First-principles data

We ran r2SCAN+SOC on holes in Ba7SrTi8O24 (space group I4mm) and found that its thermoelectric power at 900 K and a carrier density of 1e+18 cm⁻³ is 754 uV/K, its thermoelectric power at 900 K and a carrier density of 1e+19 cm⁻³ is 555 uV/K, its thermoelectric power at 900 K and a carrier density of 1e+20 cm⁻³ is 357 uV/K and its thermoelectric power at 900 K and a carrier density of 1e+21 cm⁻³ is 164 uV/K.
When Ba3In2P4 (space group Pnnm) (at 300 K) is calculated with r2SCAN+rVV10, the heat-carrier mean free path (median) is 42 nm, the median v_g (heat carriers) is 2.0 km s⁻¹ and the median lifetime of the phonons responsible for heat conduction is 21 ps.
We ran HSE06+SOC on hole transport in AlSb (aluminium antimonide) (space group P42/mnm) and found that its largest ratio of power factor to scattering time at 300 K is 4.2 ×10¹⁰ W/(m K² s), its largest ratio of power factor to scattering time at 600 K is 13 ×10¹⁰ W/(m K² s) and its largest ratio of power factor to scattering time at 900 K is 28 ×10¹⁰ W/(m K² s).
When the Te 3d core level of Pb3SnTe4 (space group P4/mmm) (reference: NiTe2, in space group 164) is calculated with r²SCAN, the binding energy below the valence band edge is 572.35 eV, the shift in binding energy is -0.27 eV, the core-level shift in the initial-state approximation is -0.75 eV and the BE shift due to core-hole screening is 0.47 eV.